Computed values

At the r²SCAN's bands and phonons, by Fröhlich's formula level, Mg2SeS (space group P-4m2) shows a Fröhlich α (electron or hole, whichever is larger) with r2SCAN phonons of 1.9.

At the r²SCAN's bands and phonons, by Fröhlich's formula level, chalcopyrite MgSiP2 (space group I-42d) shows a Fröhlich α (electron or hole, whichever is larger) with r2SCAN phonons of 0.3.